Calculated properties

rev-vdW-DF2 run on Ir(CH3CH(CH2)CH3)(CO)3 adsorbed on a (110)-oriented IrAl substrate with a mixed Al/Ir terminating layer finished: nearest surface Al distance from adsorbate Ir = 2.42 Å, d_min(Ir_ads-Ir_surf) = 2.85 Å, nearest surface Ir distance from adsorbate C = 1.89 Å, longest Ir-C bond length in the adsorbate = 2.44 Å, longest C-C bond length in the adsorbate = 1.53 Å, d(C–H) in the adsorbate = 1.15 Å